Calculated properties

When the point defect Lu$_{\mathrm{Nb}}$ in A15 Nb$_3$Ir (x_Lu = 2.08%) is calculated with PBEsol, the density of states within about 0.4 eV of the Fermi level is 0.723 states/eV per atom.
When the (10-10) surface of Y2Fe3Al (P63/mmc) (13.4 Å film) is calculated with r²SCAN, the surface energy is 1.24 J/m².
We ran HSE06 on Cu3VSe2Te2 (Cmm2) and found that its calculated widest gap near the Fermi level is 1.253 eV and its calculated gap between filled and empty levels is 1.253 eV.
When a (11-20)-oriented surface of MgCo$_4$Ga$_3$ intermetallic (R-3m, no. 166) (8.1 Å thick film) is calculated with r²SCAN, the density of states within about 0.2 eV of the Fermi level is 0.767 states/eV per atom.
When Nb6Mn7 (R-3m) is calculated with PET-OMat-S (machine-learned potential), the shear modulus (Hill average) is 54.47 GPa, the Young's modulus (Hill average) is 148.4 GPa, the elastic constant C11 is 250.7 GPa, the elastic constant C12 is 150.8 GPa, the elastic constant C13 is 138.2 GPa and the elastic constant C33 is 258.3 GPa.
When the neutral point defect B$_{\mathrm{i}}$ in YCo$_3$Cu$_2$ intermetallic (P6/mmm, no. 191) (36 atoms per supercell) is calculated with PBEsol, the density of states within about 0.4 eV of the Fermi level is 0.881 states/eV per atom, the spin polarisation near the Fermi level is -47.18 %, the net spin moment of the cell is 20.49 μB and the largest spin moment on one atom is 1.465 μB.
When the point defect Al$_{\mathrm{Ge}}$ in strontium gold copper germanide SrAuCuGe$_2$ (I-4m2, no. 119) (site fraction 1/10) is calculated with optB88-vdW, the density of states within about 0.4 eV of the Fermi level is 0.340 states/eV per atom.
We ran HSE03 on a (001)-oriented surface of Ti$_2$Au intermetallic (I4/mmm, no. 139) (16.7 Å thick film) and found that its work function is 4.17 eV.
When the (010) surface of SrHOI (Pnma) (10.5 Å film) is calculated with PBEsol+D3(BJ), the electron affinity is 1.24 eV.
When a (100)-oriented surface of calcium ruthenium iridium silicide CaRuIrSi$_2$ (I-4m2, no. 119) (4.1 Å thick film) is calculated with HSE12s, the work function is 4.26 eV.
When V substituting for Ta in TaAs (I41md) (1 in 18) is calculated with HSE06 (remark: doubtful: it includes the strain energy of another functional's geometry), the substitution energy is 0.50 eV.
When the neutral point defect Se$_{\mathrm{S}}$ (3-fold site) in Mg$_3$Pb$_3$S$_4$Se$_2$ (C2, no. 5) (36 atoms per supercell) is calculated with rMGGAC, the calculated widest gap near the Fermi level is 1.658 eV and the calculated gap between filled and empty levels is 1.658 eV.
We ran HSE06 on the nickel silicide Ni$_5$Si (Cmmm, no. 65) and found that its magnetic moment is 0.54 μB per atom.
When the point defect Ta$_{\mathrm{Sc}}$ (15-fold site) in scandium nickel phosphide Sc$_2$Ni$_{12}$P$_7$ (P-6, no. 174) (site fraction 1/4) is calculated with PET-OMat-S (machine-learned potential), the substitution energy is 2.08 eV.
We ran HSE06 on a (10-10) film of LuAgSn (about 8 Å thick) and found that its work function is 4.56 eV.
When a 2D form of scandium selenide ScSe$_2$ (P-1, no. 2) (2L) is calculated with vdW-DF3-opt2, the electron affinity is 4.82 eV.
When the point defect Ge$_{\mathrm{Sb}}$ (site 3 of 4) in ordered GaAs$_{0.5}$Sb$_{0.5}$ (P1, no. 1) (site fraction 1/8) is calculated with r²SCAN, the lattice constant a is 4.120 Å, the lattice constant b is 7.193 Å, the lattice constant c is 14.46 Å, the mean distance from the doped site to its 4 nearest neighbours is 2.460 Å and the change in volume per atom is -1.457 %.
We ran AM05 on the niobium chromium boride NbCrB$_8$ (C2/m, no. 12) and found that its formation energy is -0.19 eV per atom.
We ran HSE03 on Ti$_4$Ir$_2$Co intermetallic (R-3m, no. 166) and found that its density of states within about 0.4 eV of the Fermi level is 0.537 states/eV per atom, its spin polarisation near the Fermi level is 21.88 % and its largest spin moment on one atom is 1.822 μB.
When HfTiCr$_6$C$_4$N$_4$ (P-1, no. 2) is calculated with HSEsol, the calculated band gap is 0.00 eV.
We ran r²SCAN on the neutral point defect Rh$_{\mathrm{Ni}}$ in LaNiRhSn$_2$ intermetallic (P4/nmm, no. 129) (30 atoms per supercell) and found that its density of states within about 0.4 eV of the Fermi level is 0.520 states/eV per atom.
When the point defect Ir$_{\mathrm{Ge}}$ in LT-TiPtGe (site fraction 1/8) is calculated with r2SCAN+rVV10 (remark: doubtful: it includes the strain energy of another functional's geometry), the substitution energy is 3.43 eV.
We ran r²SCAN on a (11-20)-cut slab of RhPd intermetallic (≈10 Å thick, Pd → Li substitution at the outermost Pd sites) and found that its work function is 3.82 eV.
When the point defect Sn$_{\mathrm{Zr}}$ in zirconium(IV) oxide (ZrO$_2$) (P4$_2$/nmc, no. 137) (site fraction 1/16) is calculated with r2SCAN+D3(BJ)-ATM, the substitution energy is 6.01 eV.
We ran r2SCAN+SOC on a neutral Ge vacancy in Pd6Ge2S (P31m) (27-atom cell) and found that its density of states within about 0.4 eV of the Fermi level is 0.329 states/eV per atom.
We ran PET-OMAD-S (machine-learned potential) on Sc3RuPd2 (P4/mmm) and found that its volume is 16.8 Å³ per atom.
We ran HSE06 on the neutral point defect Se$_{\mathrm{Te}}$ in Y$_8$SiTe$_3$Se$_3$ (R-3m, no. 166) (30 atoms per supercell, pure elements as reference) (remark: doubtful: it includes the strain energy of another functional's geometry) and found that its formation energy is -0.76 eV.
When the neutral point defect V$_{\mathrm{P}}$ in Li$_5$PS (P4/mmm, no. 123) (56 atoms per supercell) is calculated with PBEsol, the calculated widest gap near the Fermi level is 0.925 eV and the calculated gap between filled and empty levels is 0.000 eV.
When a (001)-oriented surface of MgV$_5$Ru$_6$ intermetallic (Immm, no. 71) (12.6 Å thick film) is calculated with r²SCAN, the work function is 4.87 eV.
We ran PBEsol on the (100) BiSb$_3$Te$_6$ surface (Imm2, no. 44) (8.7 Å thick film) and found that its work function is 4.37 eV.
When the (010) surface of CrGa2Sb2 (Ibam) (17.5 Å film) is calculated with PBEsol, the work function is 4.47 eV.
When P substituting for Se (site 2 of 3) in Pt5Se6Te4 (P-1) (1 in 12) is calculated with r2SCAN+rVV10, the density of states within about 0.4 eV of the Fermi level is 0.294 states/eV per atom.